Computed values

Langmuir–Hinshelwood step RhCl(CO)2* + O* → RhCl(CO)* + CO2* on the (211) surface of Rh precovered with 7.5 O per nm², slab area 1.07 × 10⁻¹⁴ cm² per cell
functional: rev-vdW-DF2
remark: the barrier may be too high, as the path starts above the reactants' lowest state; the layer rearranges into a higher form than its reference, and a lower one may exist; the barrier may be too low, as DFT didn't follow the whole path
Rh-C distance in the transition state (breaking bond): 1.96 Å
C-O distance in the transition state (forming bond): 1.82 Å
magnitude of the transition state's imaginary frequency (rigid slab): 364 cm-1
net Bader charge on the adsorbate in the transition state: -0.76 e
zero-point correction to the forward barrier: -0.04 eV